DFT results

According to PBEsol, an isolated sheet of Al4TeSe2S (+1% in-plane uniaxial strain perpendicular to the shortest lattice vector) (remark: doubtful) has an electron effective mass m* of 0.47 m₀.

According to mBJ, ScInSi2O7 (space group C2) has an electron effective mass m* of 0.81 m₀.

According to PBE, lead cadmium sulfide (PbCdS2) (space group P3m1) (under an applied pressure of 0.5 GPa) has an electron effective mass m* of 0.42 m₀.

At the WC level, HgZn3Se2Te2 (space group Pmm2) (under uniaxial strain of +1.5% in the [100] direction) shows an electron effective mass m* of 0.04 m₀.

According to PBEsol, Al3AsP2 (space group P3m1) has an electron effective mass m* of 0.32 m₀.

According to r2SCAN+D3(BJ), Ga4Al2P3As3 (space group P3m1) (under uniaxial strain of -0.5% in the [11-20] direction) (remark: doubtful) has an electron effective mass m* of 0.15 m₀.

According to PBEsol+D3, aluminum indium gallium oxide (AlInGa2O6) (space group P-3m1) ((0001) in-plane biaxial strain of +1%) has an electron effective mass m* of 0.23 m₀.

At the PBE level, Li3TaO4 (space group Pmn21) (+1% uniaxial strain along [001], other dimensions held) shows an electron effective mass m* of 0.69 m₀.

According to PBEsol, Mg4TeSeS2 (space group Cm) has an electron effective mass m* of 0.23 m₀.

At the PBE level, ordered Zr0.25Ti0.75O2 (space group P-4m2) (-3.6% biaxial strain in (110), no Poisson relaxation) shows an electron effective mass m* of 0.62 m₀.

According to PBEsol, lead hafnium titanium oxide (Pb3HfTi2O9) (space group Cmmm) (under an applied pressure of 8 GPa) has an electron effective mass m* of 0.68 m₀.

According to PBEsol, ordered AlAs0.75Sb0.25 (space group Cm) has an electron effective mass m* of 0.16 m₀.